| compound | space group | case | method | result |
|---|---|---|---|---|
| intermetallic Fe2CoZn | P4mm | - | DFT-r2SCAN | DOS near EF (about ±0.2 eV) 0.274 states/eV per atom; mean Fermi speed 5.836 10⁵ m/s; spin polarization near the Fermi level 10.81 %; maximum site-projected spin moment 2.879 μ_B |
| intermetallic Mo2Al | Cmcm | - | SCAN+rVV10 | DOS near EF (about ±0.2 eV) 0.510 states/eV per atom |
| Ti3Al (trititanium aluminide) | Pm-3m | on the lattice of Ti3In | HISS | DOS near EF (about ±0.2 eV) 0.708 states/eV per atom |
| Zr2SiPTe2 | P-4m2 | - | r2SCAN-L | DOS near EF (about ±0.2 eV) 0.240 states/eV per atom |
| intermetallic V4Rh | C2/m | - | DFT-PBEsol | DOS near EF (about ±0.2 eV) 0.842 states/eV per atom; arithmetic mean of the Voigt and Reuss shear moduli 87.14 GPa; VRH-averaged elastic modulus E 231.6 GPa; isotropic Poisson ratio (VRH) 0.329; speed of sound (longitudinal, polycrystalline) 6.599 km s⁻¹; vt (polycrystal) 3.330 km s⁻¹ |
| intermetallic HfIr3 | Pm-3m | - | DFT-HSE06 | DOS near EF (about ±0.2 eV) 0.481 states/eV per atom; mean Fermi speed 6.157 10⁵ m/s |
| Ga3InP2Sb2 | P3m1 | -1.5% biaxial strain in the (0001) plane | DFT-r2SCAN | DOS near EF (about ±0.2 eV) 0.028 states/eV per atom; strain energy per atom 5.378 meV/atom; mean in-plane stress σ∥ (positive = tensile) -2.282 GPa |
| Hf2Co3Al | R-3m | - | TPSS | DOS near EF (about ±0.2 eV) 0.769 states/eV per atom |
| AuCu4Ag | F-43m | on the lattice of AuCu4In | DFT-PBEsol | DOS near EF (about ±0.2 eV) 0.336 states/eV per atom |
| intermetallic LaZn4Pd | F-43m | - | DFT-r2SCAN | DOS near EF (about ±0.2 eV) 0.571 states/eV per atom; direction-averaged Drude plasma frequency 4.440 eV; direction-averaged resistivity scaling figure of merit (ρ0λ) 12.39 10⁻¹⁶ Ω m² |
| intermetallic YZr2Al6 | P6/mmm | - | DFT-PBEsol | DOS near EF (about ±0.2 eV) 0.346 states/eV per atom; arithmetic mean of the Voigt and Reuss shear moduli 75.99 GPa; VRH-averaged elastic modulus E 182.7 GPa; elastic constant C11 205.5 GPa; elastic constant C12 52.98 GPa; elastic constant C13 61.69 GPa |
| intermetallic Ir3Cu | Pmmm | - | rMS-RPBEl | DOS near EF (about ±0.2 eV) 0.892 states/eV per atom; mean Fermi speed 4.034 10⁵ m/s |